Simulation summary

According to r2SCAN+rVV10, a Sn(In) center (site 1 of 2) in In2AlP3 (C222_1) (1 in 8) (remark: doubtful: it includes the strain energy of another functional's geometry) has an energy of substitution of 1.40 eV.